DFT results

* clean TiN(100) surface after uptake of 1.4 O atoms/nm², 0.71 nm^2 surface supercell: r²SCAN+rVV10 (remark: a rebuilt layer, which a real surface needn't reach) mean atoms-in-molecules (AIM) charge by Bader partitioning for added O with Ti coordination number 1 -0.95 e, average O–Ti distance for added O with 1 bonded Ti neighbours 1.633 Å